Computed values

Formula & Case & Functional & Remark & Result \\
\hline
cubic diamond (carbon) & substitutional sodium impurity, charge -2, spin 1/2, about C3v symmetry, nucleus: C with 3 C at 1.46 Å and 1 Na at 1.91 Å, 3.15 Å from the atom with the most spin, mean of 3 alike & r2SCAN on HSE06 geometries & in a test radical the isotropic part was over 25% off the all-electron value & ¹³C isotropic hyperfine parameter a$_{iso}$ 6.00 MHz; anisotropic ¹³C HFC A$_{aniso}$ (A∥ = A$_{iso}$ + 2A_aniso) 5.28 MHz \\
3C-carborundum & silicon-site phosphorus paired with a carbon monovacancy, 3C polytype, charge 0, spin 1/2, about Cs symmetry, nucleus: C with 4 Si at 1.88 to 1.89 Å, 1.89 Å from the atom with the most spin, mean of 2 alike & DD-PBE0 on HSE06 geometries & - & ¹³C isotropic hyperfine parameter a$_{iso}$ 4.46 MHz; anisotropic ¹³C HFC A$_{aniso}$ (A∥ = A$_{iso}$ + 2A_aniso) 2.55 MHz; net spin within the atom's Voronoi cell 0.024 electrons \\